CdHg2Zn2Te5 [I-4m2], (100) surface, 8.9 Å film; DFT (PBEsol); specific surface energy 0.2 J/m2
aluminum diboride (AlB2) [P6/mmm], (11-20) surface, 7.5 Å film; DFT (PBEsol); specific surface energy 2.3 J/m2